CaGa4Ni4 [P42/nmc, No. 137] by DFT (r2SCAN) -> reflectance (450 nm) 41 %, reflectance (550 nm) 49 %, reflectance (633 nm) 56 %, reflectance (650 nm) 57 %
Bi2CLa4 [I4/mmm, No. 139] by r²SCAN+rVV10 -> reflectance (450 nm) 38 %, reflectance (550 nm) 40 %, reflectance (633 nm) 35 %, reflectance (650 nm) 34 %
CaIr3P2 [C2/m, No. 12] by DFT (r2SCAN) -> reflectance (450 nm) 46 %, reflectance (550 nm) 46 %, reflectance (633 nm) 48 %, reflectance (650 nm) 49 %
Sr3In2Si4 [C2/m] by DFT (r2SCAN) -> reflectance (450 nm) 51 %, reflectance (550 nm) 48 %, reflectance (633 nm) 47 %, reflectance (650 nm) 47 %
Ca2Au4GaAl3 [P-4m2] by DFT (r2SCAN) -> reflectance (450 nm) 68 %, reflectance (550 nm) 72 %, reflectance (633 nm) 69 %, reflectance (650 nm) 70 %
LaBi2Cu2O4S2 [I4/mmm] by r²SCAN+rVV10 -> reflectance (450 nm) 23 %, reflectance (550 nm) 21 %, reflectance (633 nm) 24 %, reflectance (650 nm) 24 %
La2SrTe3 [Immm, No. 71] by r²SCAN+rVV10 -> reflectance (450 nm) 17 %, reflectance (550 nm) 9 %, reflectance (633 nm) 18 %, reflectance (650 nm) 21 %
Sc2AuAl [Amm2] by DFT (r2SCAN) -> reflectance (450 nm) 42 %, reflectance (550 nm) 52 %, reflectance (633 nm) 52 %, reflectance (650 nm) 54 %
Co3Ga2Mo [P4/mmm, No. 123] by DFT (r2SCAN) -> reflectance (450 nm) 50 %, reflectance (550 nm) 52 %, reflectance (633 nm) 50 %, reflectance (650 nm) 51 %
InPSbSr2 [P21/m, No. 11] by r²SCAN+rVV10 -> reflectance (450 nm) 36 %, reflectance (550 nm) 30 %, reflectance (633 nm) 33 %, reflectance (650 nm) 33 %
Ag4BaSi2 [Cmmm, No. 65] by DFT (r2SCAN) -> reflectance (450 nm) 46 %, reflectance (550 nm) 52 %, reflectance (633 nm) 51 %, reflectance (650 nm) 51 %
LaMgPdSi2 [I-4m2, No. 119] by DFT (r2SCAN) -> reflectance (450 nm) 44 %, reflectance (550 nm) 45 %, reflectance (633 nm) 45 %, reflectance (650 nm) 46 %
B6Ni21Zr2 [Fm-3m, No. 225] by DFT (r2SCAN) -> reflectance (450 nm) 52 %, reflectance (550 nm) 55 %, reflectance (633 nm) 55 %, reflectance (650 nm) 55 %
Cu3GaHf2 [Fmmm, No. 69] by DFT (r2SCAN) -> reflectance (450 nm) 43 %, reflectance (550 nm) 53 %, reflectance (633 nm) 56 %, reflectance (650 nm) 57 %
DyCoSi [Pnma] by DFT (r2SCAN) -> reflectance (450 nm) 45 %, reflectance (550 nm) 48 %, reflectance (633 nm) 45 %, reflectance (650 nm) 44 %
AuCoPa [Cmcm, No. 63] by DFT (r2SCAN) -> reflectance (450 nm) 54 %, reflectance (550 nm) 54 %, reflectance (633 nm) 52 %, reflectance (650 nm) 53 %